At the r2SCANh level, tetragonal Mg₂LaH₇ [P4₁2₁2] shows a magnetic moment of 0.0 μB/atom.